First-principles data

Compound, Case, Functional, Remark, Adsorption energy of the pre-reaction complex (negative if exothermic) [eV], ΔE (separated reactants → product) [eV]
a-SiO2 surface with OH coverage of 4.1 nm⁻², "etch step (*O)3SiF + Cl2(g) → (*O)2SiClF + *OCl (Cl2 breaking the Si-O back bond), fourfold-coordinated Si, initially 1.59 Å from F and 1.60/1.63/1.63 Å from its O neighbors, 1.63 Å bond dissociates, 1.45 nm² simulation cell", HSE06-D3(BJ)//r2SCAN+rVV10 with a ωB97M-V cluster correction, "not checked against measurements; one patch of a glass that a learned potential made; one site of one small amorphous model; the reference surface relaxed to a lower form; the surface is metastable, as it has a lower form", -0.44, 0.45